crystal & space group & theory & RPA energy released on H2 uptake [eV per molecule] \\
\hline
Zr6CoAl2 & P-62m & the RPA on a reaction (on r²SCAN's orbitals) & 1.43 \\
Y4Cd3In & R-3m & the RPA on a reaction (on r²SCAN's orbitals) & 1.86 \\